unsupported 6-cation-layer Hf₀.₅Zr₀.₅O₂ (101) slab cleaved from the tetragonal P42/nmc phase, indexed on a 3.6 × 3.6 × 5.2 Å cell, Hf and Zr in alternate planes, with 2 H2O taken up on each face, doped with 1 Ti for Hf per 45 Å² cell, dopants in the outermost cation layer at the face with the higher vacuum level before doping by r²SCAN on r²SCAN+rVV10 geometries (remark: the same calculation in r2SCAN+rVV10 missed its lab check; the doped film is only metastable with the dopants in the middle) -> segregation energy from the film's middle (negative if favorable) -0.226 eV per Ti
Ni/V(110), single adatom at a close-packed step by transition-state theory on RPBE with PBEsol's prefactor (remark: the same calculation in r2SCAN+rVV10 missed its lab check on barriers; the adatom is metastable, as it's lower once it enters or rearranges the surface) -> rate per path of hopping along the step's foot (25 °C) 8.2e+06 s⁻¹, rate per path of hopping along the step's foot (100 °C) 1.1e+08 s⁻¹, rate per path of hopping along the step's foot (250 °C) 1.9e+09 s⁻¹, rate per path of hopping along the step's foot (400 °C) 9.6e+09 s⁻¹
Ni-decorated (001) Σ5 twist GB in BCC Mo, dopant on Mo site, 1.01 dopant atoms/nm² by LAK + Landauer transport (remark: the same calculation in r2SCAN missed its lab check on pure metals' clean boundaries; may not be converged) -> specific resistance added to the clean boundary's 0 fΩ m², specific resistance 1.19 fΩ m², mean electron reflection probability 58.7 %, Landauer conductance per area 0.4942 ×10¹⁵ S/m²
alpha-quartz SiO2 in P3221, Al on Si's site next to Ge on Si's site, net spin 1 μB at charge 0 and 0 μB at charge -1 by DD-r²SCAN (remark: from an extrapolated curve; such barriers missed their lab check, and real ones can be far lower) -> classical capture barrier from the configuration-coordinate curves (hole capture at charge -1) 0.70 eV
diamond-cubic Ge in Fd-3m, N on Ge's site next to interstitial O, at the measured lattice, charge 0, C1 symmetry, atom: the defect's O, with 2 Ge as neighbours by r²SCAN (remark: the cell may be too small) -> bond angle Ge-O-Ge 137 degrees
Ti2AlN in P63/mmc, added Sn atom, having taken the site of one Al, which it pushed off by r²SCAN -> magnetic moment of Sn 0 μB, relaxation volume 16.1 Å³, shortest Sn-Ti distance 2.82 Å, shortest Sn-Al distance 3.03 Å
N₂O(ads) → N₂(ads) + O(ads) on chd-precovered (1.9 nm⁻²) Ru(0001), 1.59 nm² cell, chd: 1,3-cyclohexadiene by optB88-vdW//rev-vdW-DF2 (remark: the same calculation in rev-vdW-DF2 missed its lab check on clean surfaces' barriers; the clean surface's value is doubtful; the clean surface's cell may differ in width) -> energy of the transition state less that on the clean surface, both relative to the gas -0.25 eV
single Sc-for-Ta substitution 1.3 Å under the terminating Al plane of Al₃Ta(110) by rev-vdW-DF2 -> height of Sc above the clean surface's top atoms -1.08 Å, displacement of Sc from the lattice site 0.18 Å, distance from Sc to the nearest Al 2.73 Å, Bader charge of Sc 1.11 e, largest displacement of a host atom 0.11 Å
entrance-channel complex of the gas-phase Ga(C₂H₅)₃ + CF₃ → Ga(C₂H₄)(C₂H₅)₂ + CHF₃ abstraction, spin doublet by ωB97M-V//ωB97X-D3(BJ) (remark: not checked against measurements) -> enthalpy at 298 K relative to the separated reactants -12.6 kJ/mol
unsupported 6-cation-layer Hf₀.₅Zr₀.₅O₂ (101) slab cleaved from the tetragonal P42/nmc phase, indexed on a 3.6 × 3.6 × 5.2 Å cell, Hf and Zr in alternate planes, with 2 H2O taken up on each face, doped with 2 Gd for Hf and 1 O vacancy per 45 Å² cell, dopants in the second cation layer at the face with the higher vacuum level before doping by LDA on r²SCAN+rVV10 geometries (remark: not checked against measurements; includes a lasting rearrangement of the host; includes a move of the O vacancy to the surface) -> solution energy (taking up bixbyite Gd2O3 and giving off monoclinic HfO2) -0.468 eV per Gd
a single S adatom on bare GaN(10-10) by r²SCAN+rVV10 (remark: not checked against measurements) -> adsorption energy from the free atom (negative if bound) -3.304 eV
near-interface V_O at Ge(001)/GeO₂, interface model 2, 1.5 Å into the Ge from interface 1, total charge 0, reaction: Ge-Ge + H2O → Ge-OH + H-Ge by r²SCAN + transition-state theory with a kT/h prefactor (remark: one path at one site in one model; not checked against measurements) -> log10 of the zero-point-corrected forward rate per second (at 125 °C) -11.6, log10 of the zero-point-corrected forward rate per second (at 400 °C) -1.3
anatase titanium(IV) oxide, point defect Mg_Ti, N↑ − N↓ equivalent to 2 μB at q = +2 and 1 μB at q = +1 by HISS (remark: the same atoms are lower as another defect; the host itself traps this carrier about as well; this method missed its lab check) -> transition level above valence band (+2/+1) 1.13 eV, transition level below conduction band (+2/+1) 3.34 eV
adsorbed TaI₅ on Si-terminated TaSi₂(101̄2) carrying 13.8 pre-adsorbed H per nm², surface cell area 1.53 nm² by optB88-vdW//rev-vdW-DF2 (remark: the same calculation in rev-vdW-DF2 missed its lab check on clean surfaces; an adsorbed state may be short-lived; the clean surface was searched harder than the layer; it binds differently on the clean surface) -> change in adsorption energy from the clean surface (positive if weaker) 1.15 eV
amorphous In-Ga-Zn oxide (In:Ga:Zn = 5:1:6), In atom (bonded to 6 O; 3.31 Å from the defect) at an O vacancy with one H 2.6 Å away (charge -1; as H on metal; the missing O was bonded to 2 In and 2 Zn; the metals nearest to the vacant site are In at 1.6 Å, In at 1.9 Å, Zn at 2.6 Å, Zn at 2.7 Å and Zn at 2.9 Å) by HSE06 on r²SCAN geometries (remark: such values missed their lab check, which had only other elements; a learned potential made the glass; it may ionize in a larger cell; metals trap two of the electrons, and in HSE06 such forms are almost never as stable as charge +1; the sign means little, as η is near 1) -> quadrupole coupling C_Q of ¹¹⁵In -130 MHz
the reaction Mo((CH3)3CN)2(N(CH3)2)2* + H* → Mo((CH3)3CN)2(N(CH3)2)* + HN(CH3)2* on Si-terminated tetragonal MoSi2(112) precovered with 4.8 H per nm², 1.65 nm² cell by r²SCAN+rVV10//rev-vdW-DF2 (remark: the same calculation in rev-vdW-DF2 missed its lab check on clean surfaces' barriers; the surface itself rearranges; the clean surface's cell may differ in width) -> energy of the transition state less that on the clean surface, both relative to the gas -0.04 eV
otherwise H-covered Si(001)-2×1, reaction Ga(CH3)2* + H* → GaCH3* + CH4(g) (elimination from an adsorbed fragment; the group's CH3 leaves with the other site's H, and its Ga atom bonds to that site) at neighbouring atoms of two dimers in one row (Si-Ga(CH3)2 and Si-H), 2.36 nm² cell by HSE06-D3(BJ)//r²SCAN+rVV10 with a ωB97M-V cluster correction (remark: not checked against measurements) -> activation barrier 2.21 eV, reverse barrier (from the adsorbed products) 1.77 eV
bare a-HfO₂, surface Hf atom (bonded to 5 O, and to O of the adsorbate; 1.7 Å below the adsorbate-free surface's top heavy atom) beside intact adsorbed MeOH, adsorbed at a surface density of 0.84 × 10¹⁴ per cm² by PBEsol ΔSCF on r²SCAN+rVV10 geometries (remark: its lab check passed, but had no case like this; one small patch, and a learned potential made the glass; at best metastable, as a reacted form is lower; less sure for a transition metal in a compound) -> core-level Hf 4f7/2 binding-energy shift (relative to the substrate's own line) 0.51 eV
non-crystalline In-Ga oxide of metal composition In:Ga = 1:5, Ga atom (bonded to 5 O; 4.00 Å from the defect) at an O vacancy with one H 3.2 Å away (charge -1; as H on metal; the missing O was bonded to 3 Ga; the metals nearest to the vacant site are Ga at 1.6 Å, In at 1.8 Å, Ga at 2.1 Å, Ga at 3.1 Å and Ga at 3.4 Å) by HSE06 on r²SCAN geometries (remark: such values missed their lab check; a learned potential made the glass; metals trap two of the electrons, and in HSE06 such forms are almost never as stable as charge +1; the sign means little, as η is near 1) -> quadrupole coupling C_Q of ⁷¹Ga -12.8 MHz
surface dissociation step N₂(ad) → 2 N(ad) on iridium(100) by rev-vdW-DF2 -> N-N distance in the transition state (breaking bond) 1.86 Å, magnitude of the transition state's imaginary frequency (rigid slab) 515 cm-1, net Bader charge on the adsorbate in the transition state -1.10 e, zero-point correction to the forward barrier -0.06 eV
non-crystalline In-Zn oxide of metal composition In:Zn = 2:1, O atom (neighbours Zn at 1.96 Å (which has 4 O), In at 2.18 Å (5 O), In at 2.19 Å (6 O), In at 2.20 Å (5 O); 2.42 Å from the defect) at an O vacancy (charge +2; the missing O was bonded to 2 In and 2 Zn; nearest metals Zn at 2.1 Å, In at 2.4 Å, Zn at 2.5 Å, In at 2.7 Å and In at 3.2 Å) by r²SCAN (remark: not checked against measurements; a learned potential made the glass; without the cell's charged background, about 0.2 eV higher per unit of positive charge; with the core hole its sign may differ) -> initial-state O 1s binding-energy shift (relative to its element's mean in the defect-free film) 0.15 eV, initial-state O 1s binding-energy shift (relative to the same atom without the defect) 0.69 eV
niobium diboride in #191, migration of the H interstitial, highest-energy transition state of (001) in-plane migration, H neighboring 2 B by r²SCAN (remark: the real crystal is probably full of vacancies, unlike this ideal one) -> Bader charge of H -0.59 e, Bader volume of H 3.2 Å³
ordered InAs₀.₂₅P₀.₇₅ in #215, point defect Bi_P, chemically ordered alloy by r²SCAN+rVV10 -> distance from the Bi atom to its nearest neighbour, In (charge 0) 2.81 Å, displacement of the Bi atom from the lattice site (charge 0) 0.00 Å
a-GeO₂, one N2 molecule, most favorable site in one cell, center to nearest glass atom 2.77 Å before insertion, shortest contact after insertion 2.85 Å for N–O by PBE0-D3(BJ) on r²SCAN+rVV10 geometries (remark: not checked against measurements; a learned potential made the glass) -> solution energy (from the free gas, negative if bound) -0.17 eV
reaction Mo(N(CH3)2)2* → Mo(CH3NCH2)(N(CH3)2)* + H* on Si-terminated Mo5Si3(110) by harmonic transition-state theory on rev-vdW-DF2 (remark: this method missed its lab check on barriers) -> log10 of the forward rate constant in s⁻¹ (200 °C) 7.9, log10 of the forward rate constant in s⁻¹ (300 °C) 8.8, log10 of the forward rate constant in s⁻¹ (400 °C) 9.4, log10 of the backward rate constant in s⁻¹ (300 °C, per site at unit coverages) 3.5
a single Sn adatom on bare TiN(111), ending in Ti by rev-vdW-DF2 (remark: the program warned about an electronic state) -> distance to the nearest Ti atom (at the easiest hop's saddle) 2.78 Å, height above the clean surface's outermost atom (at the easiest hop's saddle) 2.29 Å, Bader charge (at the easiest hop's saddle) -0.59 e, magnitude of its Hirshfeld spin moment (at the easiest hop's saddle) 0.07 μB
elementary step cyclo[CH₂CH₂CH₂CH₂CH]* → cyclo[CH₂CH₂CH₂CHCH]* + H* on the Al/Ru-terminated RuAl(110) surface by harmonic transition-state theory on rev-vdW-DF2 (remark: this method missed its lab check on barriers) -> log10 of the forward rate constant in s⁻¹ (200 °C) 13.0, log10 of the forward rate constant in s⁻¹ (300 °C) 13.1, log10 of the forward rate constant in s⁻¹ (400 °C) 13.1, log10 of the backward rate constant in s⁻¹ (300 °C, per site at unit coverages) 8.1
reaction Rh(MeCp)(chd)* → Rh(MeCp)* + chd* on Rh(111) precovered with 5.7 NH per nm², 1.57 nm² cell, chd: 1,3-cyclohexadiene by r²SCAN+rVV10//rev-vdW-DF2 (remark: the same calculation in rev-vdW-DF2 missed its lab check on clean surfaces' barriers; DFT didn't follow the whole path; the slab's lower magnetic state isn't used) -> activation barrier from the adsorbed reactant 1.53 eV, energy of the transition state relative to the gas-phase reactant 0.48 eV
H-free a-SiO_xC_y with 9 at.% C (cell composition Si₄₂C₁₀O₆₄), reaction Si-C + CH3OH → Si-OCH3 + H-C of one molecule with one Si-C bond, one site selected for low TS energy, d(Si–C) = 2.05 Å, attacked Si with 2 O and 2 C neighbors, leaving C with 4 Si, ∠Si–C–Si = 100°, 101°, 113° from the attacked bond by rev-vdW-DF2 on r²SCAN+rVV10 geometries (remark: the same calculation in r2SCAN+rVV10 missed its lab check on reaction energies; the glass is a bond-switching model) -> reaction energy (from the free gas and the empty glass, negative if favourable) -0.76 eV
N_O with added H near the a-HfO₂/a-In₂O₃ interface, in the amorphous In₂O₃, 0.6 Å away from interface 1 by HSE06 (remark: one site in one model) -> net spin moment (charge state +2) 0.00 μB
the aqueous cleavage of the Ta-N bond of TaO(OH)2-NHTaO(OH)2 (a cluster model of the oxidised surface of a nitride of Ta) by H2O2 (keeping its O-O bond), 3 further explicit waters, etchant at 1 mol/L, a path on which the metal first binds the new group by LC-ωPBE-D3(BJ)/SMD//B3LYP-D4 (remark: this method missed its lab check; the change with temperature is unreliable; the metal has fewer neighbors than in many solids, so may react far more easily than its film; the metal may hold too few waters; ωB97M-V's barriers on metals are below measured ones; forms with a further bridge, which can be much lower, were left out) -> log10 of the Eyring rate per bond in s⁻¹ (80 °C, 1 mol/L of etchant) 6.3
H on 1L 1T-PtS₂ (one adsorbed atom) by transition-state theory on HSE06//r²SCAN+rVV10 (remark: the same calculation in r2SCAN+rVV10 missed its lab check on barriers; the prefactor is assumed, and may be tenfold off) -> rate per path of hopping in the easiest direction (25 °C) 0.0011 s⁻¹, rate per path of hopping in the easiest direction (100 °C) 2.1 s⁻¹, rate per path of hopping in the easiest direction (250 °C) 12000 s⁻¹, rate per path of hopping in the easiest direction (400 °C) 1.5e+06 s⁻¹